First-principles data

Calculations on Ti₂NbN₃ (space group P1̄) with WC yield a DOS within ~0.4 eV of EF of 0.412 states/eV per atom. With DFT (PBEsol), we obtain for a strontium-on-yttrium substitution (Sr_Y) in YCoGa₅ (space group P4/mmm) (1 of 4 replaced) a DOS within ~0.4 eV of EF of 0.345 states/eV per atom. With DFT (PBE), we obtain for Zr₃NbC₄ (space group R3̄m) a DOS within ~0.4 eV of EF of 0.244 states/eV per atom. With DFT-LDA, we obtain for an oxygen-on-nitrogen substitution (O_N) (site 1 of 3) in Hf₂Ti₃N₅ (space group C2/m) (1 of 15 replaced) a DOS within ~0.4 eV of EF of 0.393 states/eV per atom. With DFT (PBEsol), we obtain for HfPtSi2 (space group Pmc21) (remark: doubtful: it relaxed to a cell whose proportions differ from the given one's by over 8%) a DOS within ~0.4 eV of EF of 0.446 states/eV per atom. Calculations on Sn₄C₃Ge (space group R3m) with DFT (PBE) yield a DOS within ~0.4 eV of EF of 0.181 states/eV per atom. With DFT (PBE), we obtain for V₂MnFe (space group P4/mmm) a DOS within ~0.4 eV of EF of 0.899 states/eV per atom, a spin polarization near the Fermi level of 32.48 % and a largest on-site spin moment of 0.897 μ_B. With r2SCAN meta-GGA, we obtain for Ga substituting for Si (site 2 of 3) in TaSiC2 (space group P3m1) (1 in 12) a DOS within ~0.4 eV of EF of 0.207 states/eV per atom. With DFT (PBEsol), we obtain for Sc2FeO3S (space group P-6m2) a DOS within ~0.4 eV of EF of 0.264 states/eV per atom, a spin polarization near the Fermi level of -70.25 % and a largest on-site spin moment of 3.417 μ_B. Calculations on PtSe (space group P42/mmc) with optB88-vdW yield a DOS within ~0.4 eV of EF of 0.342 states/eV per atom. Calculations on In substituting for Si (site 2 of 5) in Si5C2Ge3 (space group Cm) (1 in 15) with DFT (PBE) yield a DOS within ~0.4 eV of EF of 0.133 states/eV per atom. With r2SCAN+D3(BJ), we obtain for a phosphorus-on-sulfur substitution (P_S) (next to 3 Nb) in NbMoSSe₃ (space group P3m1) (1 of 6 replaced) a DOS within ~0.4 eV of EF of 0.359 states/eV per atom. With DFT (PBE), we obtain for an antimony-on-niobium substitution (Sb_Nb) (site 3 of 3) in Nb₃MoN₄ (space group Pmm2) (dopant: Sb, 16.7%) a DOS within ~0.4 eV of EF of 0.341 states/eV per atom. Calculations on HfZrGe₂S₂ (space group P4mm) with DFT (PBE) (remark: doubtful) yield a DOS within ~0.4 eV of EF of 0.199 states/eV per atom. Calculations on a neutral tellurium-on-tungsten antisite defect (Te_W) (next to 2 Mo and 6 Te) in W₂Mo₂SeTe₇ (space group Pm) (24-atom supercell) with r2SCAN+rVV10 yield a DOS within ~0.4 eV of EF of 0.342 states/eV per atom. Calculations on an oxygen-on-nitrogen substitution (O_N) (next to 6 Zr) in Zr₄NbN₅ (space group C2/m) (dopant: O, 20%) with DFT (PBE) yield a DOS within ~0.4 eV of EF of 0.352 states/eV per atom. With RPBE, we obtain for Ru substituting for Fe in Fe (space group I4/mmm) (1 in 32) a DOS within ~0.4 eV of EF of 1.229 states/eV per atom, a spin polarization near the Fermi level of 0.40 %, a net magnetic moment of the simulation cell (spin only) of 0.963 μ_B and a largest on-site spin moment of 1.857 μ_B. Calculations on a tin-on-molybdenum substitution (Sn_Mo) in HfMoCN (space group P3m1) (dopant: Sn, 11.1%) with DFT (PBE) yield a DOS within ~0.4 eV of EF of 0.429 states/eV per atom. Calculations on a neutral nitrogen vacancy (V_N) in Ga₂NAs (space group P3m1) (36-atom supercell) with r2SCAN meta-GGA (remark: doubtful: a label or description may not fit the structure that was computed) yield a DOS within ~0.4 eV of EF of 0.142 states/eV per atom. With r2SCAN meta-GGA, we obtain for Hf₂Zr₂TaNbN₆ (space group Amm2) a DOS within ~0.4 eV of EF of 0.318 states/eV per atom and an enthalpy of mixing ΔH_mix from the I4mm end members HfZrNbN₃ and HfZrTaN₃ of -1.527 meV atom⁻¹. With DFT-LDA, we obtain for Ga substituting for Co (site 4 of 4) in FeCo4Ni (space group P3m1) (under +1% of biaxial strain in the (0001) plane, 25% Ga) a DOS within ~0.4 eV of EF of 1.148 states/eV per atom, a spin polarization near the Fermi level of -14.51 %, a net magnetic moment of the simulation cell (spin only) of 6.472 μ_B and a largest on-site spin moment of 1.982 μ_B. With DFT (PBEsol), we obtain for Nb₃W₂C₂N₃ (space group P3m1) a DOS within ~0.4 eV of EF of 0.169 states/eV per atom. Calculations on a neutral nickel vacancy (V_Ni) (site 1 of 2) in CoNi₃Si₈ (space group Cmmm) (24-atom supercell) with DFT (PBE) yield a DOS within ~0.4 eV of EF of 0.296 states/eV per atom. Calculations on an indium-on-tin substitution (In_Sn) in SnSi₃Ge₄ (space group R3m) (1 of 4 replaced) with DFT (PBEsol) yield a DOS within ~0.4 eV of EF of 0.087 states/eV per atom.